Calculated properties

Au3Cu (space group Pm-3m), -2% biaxial strain in the (111) plane by EAM (force field) -> E_strained − E_unstrained 9.600 meV per atom, direction-averaged in-plane stress σip (positive for tension) -5.253 GPa
Sr2CaRuO6 (space group I4/m), ε_biax = -1.6% in the (001) plane by r²SCAN -> unit-cell parameter a 5.589 Å, c-axis lattice parameter 8.494 Å, density 5.162 g/cm3, average nearest-neighbor distance 2.070 Å, shortest Ru nearest-neighbour distance 1.882 Å, longest Ru bond length in the first coordination shell 1.968 Å
Y2Co5P2 (space group P4/mmm) by DFT-LDA -> E_form -0.67 eV atom⁻¹
Pb3SiSe (space group Imma) by r²SCAN -> average volume per atom 30.7 Å3/atom